{"formula": "tin(IV) selenide (SnSe2)", "sg": "I41/amd, #141", "case": "tin-site aluminum (AlSn), 1 in 8", "xc": "MACE-MPA-0 (machine-learned potential)", "ΔE_sub [eV]": -0.7}
{"formula": "copper gallium selenide (CuGaSe2)", "sg": "P3m1, #156", "case": "gallium-site tin (SnGa), 1 in 9", "xc": "DFT (PBEsol)", "ΔE_sub [eV]": 0.6}
{"formula": "LiTiO2", "sg": "P4/mmm, #123", "case": "oxygen-site hydrogen (HO) (next to 4 Li and 2 Ti), 1 in 16", "xc": "DFT (PBE)", "ΔE_sub [eV]": 5.1}
{"formula": "W3Se5S", "case": "selenium-site antimony (SbSe) (site 2 of 3) in a sheet, 1 in 20", "xc": "BLYP", "remark": "doubtful: it includes the strain energy of another functional's geometry", "ΔE_sub [eV]": 2.1}
{"formula": "W2MoVS8", "sg": "Pmm2", "case": "Re substituting for W (site 1 of 2), 1 in 4", "xc": "DFT (PBE)", "remark": "doubtful: it includes the strain energy of another functional's geometry", "ΔE_sub [eV]": 1.2}
{"formula": "Au2In3Sn", "sg": "R3m, #160", "case": "tin-site bismuth (BiSn), 1 in 4", "xc": "r2SCAN meta-GGA", "ΔE_sub [eV]": 0.4}
{"formula": "SnGe6Pb", "sg": "P3m1", "case": "Bi substituting for Ge (site 4 of 6), 1 in 24", "xc": "PW91", "remark": "doubtful: it includes the strain energy of another functional's geometry", "ΔE_sub [eV]": 0.6}
{"formula": "ordered Ge1.5Si1.5N4", "sg": "P-6, #174", "case": "nitrogen-site oxygen (ON) (next to 3 Si), 1 in 16", "xc": "MACE-MPA-0 (machine-learned potential)", "ΔE_sub [eV]": -2.0}
{"formula": "CdZn3S3Se", "sg": "R3m, #160", "case": "cadmium-site bismuth (BiCd), 1 in 4", "xc": "DFT (PBEsol)", "ΔE_sub [eV]": 2.4}
{"formula": "Sn2S3Se", "sg": "R-3m", "case": "Br substituting for Se, 1 in 4", "xc": "DFT (PBE)", "remark": "doubtful: it includes the strain energy of another functional's geometry", "ΔE_sub [eV]": -0.2}
{"formula": "ordered W0.5Mo0.5O3", "sg": "P4mm, #99", "case": "oxygen-site fluorine (FO) (next to 1 W), 1 in 24", "xc": "SCAN", "remark": "doubtful: it includes the strain energy of another functional's geometry", "ΔE_sub [eV]": -1.2}
{"formula": "tetragonal WSi2", "sg": "I4/mmm", "case": "Ga substituting for Si, 1 in 18", "xc": "DFT (PBEsol)", "ΔE_sub [eV]": 0.6}